First-principles data

Ag3Y2Co9O18 [C2/m], temperature: 300 | Boltzmann equation in PET-MAD, on a structure that the potential relaxed and DFT didn't | mean lattice thermal conductivity at 300 K by the Boltzmann equation in a learned potential 26.03 W/(m K) | lattice thermal conductivity in its best direction at 300 K by the Boltzmann equation in a learned potential 38.92 W/(m K) | lattice thermal conductivity in its worst direction at 300 K by the Boltzmann equation in a learned potential 9.27 W/(m K) | ratio of the best direction's lattice thermal conductivity to the worst's at 300 K by the Boltzmann equation in a learned potential 4.20 | mean lattice thermal conductivity with one isotope of each element at 300 K by the Boltzmann equation in a learned potential 26.23 W/(m K) | mean width of the phonons, as a share of their frequency, at 300 K by the Boltzmann equation in a learned potential 0.6 %